First-principles data

Crystal & System & Method & Remark & Elastic modulus C44 [GPa] & Elastic modulus C55 [GPa] & Elastic modulus C66 [GPa] \\
\hline
polar orthorhombic (Pca21) ZrO$_{2}$ with Ce on 3.12% of the cation sites & stress-free, one quasi-random Zr31CeO64 cell, single domain, axis 1 the long one and 3 along the polarization as counted from fluorite & DFT (LDA) & not checked against measurements & 86 & 91 & 127 \\
vacancy-compensated Ca-doped Pca2₁ Hf$_{0.5}$Zr$_{0.5}$O$_{2}$, Ca on 3.12% of cation sites and vacancies on 1.56% of O sites & (111) film at +1% biaxial strain, one quasi-random Zr16Hf15CaO63 cell, single domain, axis 1 the long one and 3 along the polarization as counted from fluorite & DFT-PBEsol & not checked against measurements & 78 & 73 & 107 \\
polar orthorhombic (Pca21) ZrO$_{2}$ & (011) film at -2% biaxial strain, single domain, axis 1 the long one and 3 along the polarization as counted from fluorite & DFT (LDA) & not checked against measurements & 86 & 101 & 141 \\
polar orthorhombic (Pca21) Hf0.5Zr0.5O2 with Ge on 3.12% of the cation sites and Ti on 3.12% of the cation sites & stress-free, one quasi-random Hf15Zr15GeTiO64 cell, single domain, axis 1 the long one and 3 along the polarization as counted from fluorite & DFT-r2SCAN & not checked against measurements & 83 & 69 & 112 \\
polar orthorhombic (Pca21) HfO2 with N on 3.12% of the anion sites and F on 3.12% of the anion sites & stress-free, Hf32O60N2F2 cell, single domain, axis 1 the long one and 3 along the polarization as counted from fluorite & DFT-r2SCAN & not checked against measurements & 93 & 91 & 131 \\
Gd- and Nb-codoped o-HfO$_{2}$ (Pca2₁), Gd at 3.12% and Nb at 3.12% of the cation sublattice & stress-free, one quasi-random Hf30GdNbO64 cell, single domain, axis 1 the long one and 3 along the polarization as counted from fluorite & DFT-PBEsol & not checked against measurements & 89 & 89 & 130 \\
vacancy-compensated Sr-doped Pca2₁ Hf$_{0.5}$Zr$_{0.5}$O$_{2}$, Sr on 3.12% of cation sites and vacancies on 1.56% of O sites & (111) film at +3% biaxial strain, one quasi-random Zr16Hf15SrO63 cell, single domain, axis 1 the long one and 3 along the polarization as counted from fluorite & DFT (LDA) & not checked against measurements & 71 & 51 & 86 \\
vacancy-compensated Ba-doped Pca2₁ ZrO$_{2}$, Ba on 3.12% of cation sites and vacancies on 1.56% of O sites & (111) film at -2% biaxial strain, one quasi-random Zr31BaO63 cell, single domain, axis 1 the long one and 3 along the polarization as counted from fluorite & DFT-PBEsol & not checked against measurements & 82 & 86 & 115 \\